{"formula": "K2TlBO3", "sg": "Pmmn", "xc": "DFT (r2SCAN)", "ΔE_f [eV/atom]": -1.86}
{"formula": "BaLaCoTaO6", "sg": "Cm", "xc": "r2SCAN+U", "ΔE_f [eV/atom]": -3.08}
{"formula": "TbCu2Si2", "sg": "I4/mmm", "xc": "DFT (r2SCAN)", "ΔE_f [eV/atom]": -0.65}
{"formula": "Y-Ti-Bi compound Y6TiBi2", "sg": "P-62m", "xc": "r2SCAN+rVV10", "ΔE_f [eV/atom]": -0.48}
{"formula": "C8H20S2Si2", "sg": "P-1", "xc": "r2SCAN+rVV10", "ΔE_f [eV/atom]": -0.17}
{"formula": "Sn2GeTe3", "sg": "Pm", "xc": "r2SCAN+rVV10", "ΔE_f [eV/atom]": -0.19}
{"formula": "La-Mg-Sn compound La2Mg3Sn2", "sg": "C2/m", "xc": "DFT (r2SCAN)", "ΔE_f [eV/atom]": -0.53}
{"formula": "Sr-Ag-In compound SrAg2In4", "sg": "Pnma", "xc": "DFT (r2SCAN)", "ΔE_f [eV/atom]": -0.30}
{"formula": "C20H20MnN6O10", "sg": "P-1", "xc": "r2SCAN+rVV10", "ΔE_f [eV/atom]": -0.34}
{"formula": "strontium calcium silicide Sr2CaSi2", "sg": "Immm", "xc": "DFT (r2SCAN)", "ΔE_f [eV/atom]": -0.45}
{"formula": "Sc-Co-Ga compound ScCoGa", "sg": "P-62m", "xc": "DFT (r2SCAN)", "ΔE_f [eV/atom]": -0.44}
{"formula": "Sc-Hf-Pt-Zn compound ScHfPtZn", "sg": "F-43m", "xc": "DFT (r2SCAN)", "ΔE_f [eV/atom]": -0.73}
{"formula": "lanthanum nickel nitride LaNiN3", "sg": "C2/m", "xc": "DFT (r2SCAN)", "ΔE_f [eV/atom]": -0.58}
{"formula": "yttrium silicide Y3Si", "sg": "Pnma", "xc": "DFT (r2SCAN)", "ΔE_f [eV/atom]": -0.50}
{"formula": "Cs2MnPo2S6", "sg": "P63/mcm", "xc": "r2SCAN+rVV10", "ΔE_f [eV/atom]": -0.73}
{"formula": "Pb3AlF9·H2O", "sg": "P-1", "xc": "DFT (r2SCAN)", "ΔE_f [eV/atom]": -2.62}
{"formula": "ScFe3Rh4", "sg": "P4/mmm", "xc": "DFT (r2SCAN)", "ΔE_f [eV/atom]": -0.41}
{"formula": "Pd-Ag-Sn compound Pd9Ag2Sn", "sg": "P4/mmm", "xc": "DFT (r2SCAN)", "ΔE_f [eV/atom]": -0.18}
{"formula": "Sr-Ag-Sn compound Sr4Ag3Sn", "sg": "Pmm2", "xc": "DFT (r2SCAN)", "ΔE_f [eV/atom]": -0.39}
{"formula": "Ba-Co-Ga-Al compound BaCo2Ga3Al6", "sg": "P6/mmm", "xc": "DFT (r2SCAN)", "ΔE_f [eV/atom]": -0.38}
{"formula": "cesium dysprosium tin iodide CsDySnI6", "sg": "P312", "xc": "r2SCAN+rVV10", "ΔE_f [eV/atom]": -1.27}
{"formula": "barium niobium oxide Ba3Nb2O7", "sg": "Cmmm", "xc": "r2SCAN+rVV10", "ΔE_f [eV/atom]": -3.06}
{"formula": "strontium palladium phosphide SrPdP", "sg": "I41md", "xc": "DFT (r2SCAN)", "ΔE_f [eV/atom]": -1.10}
{"formula": "CsCr3O8", "sg": "Pnma", "xc": "r2SCAN+U", "ΔE_f [eV/atom]": -1.96}
{"formula": "yttrium cobalt germanide YCo5Ge3", "sg": "Cmcm", "xc": "DFT (r2SCAN)", "ΔE_f [eV/atom]": -0.25}
{"formula": "thallium promethium dysprosium sulfide Tl3PmDy2S6", "sg": "C2/m", "xc": "r2SCAN+rVV10", "ΔE_f [eV/atom]": -1.72}
{"formula": "Mn2(BO3)F", "sg": "Pnma", "xc": "r2SCAN+U", "ΔE_f [eV/atom]": -2.50}
{"formula": "Ti-Mo-Bi compound Ti5MoBi2", "sg": "I4/mmm", "xc": "DFT (r2SCAN)", "ΔE_f [eV/atom]": -0.13}
{"formula": "LaMgCoGe2", "sg": "I-4m2", "xc": "DFT (r2SCAN)", "ΔE_f [eV/atom]": -0.50}
{"formula": "CsNb2PS10", "sg": "Pc", "xc": "r2SCAN+rVV10", "ΔE_f [eV/atom]": -0.88}
{"formula": "LiBi3O4At2", "sg": "Amm2", "xc": "DFT (r2SCAN)", "ΔE_f [eV/atom]": -1.24}
{"formula": "C13H7Cl2F4Hg2NO2", "sg": "P21", "xc": "r2SCAN+rVV10", "ΔE_f [eV/atom]": -0.33}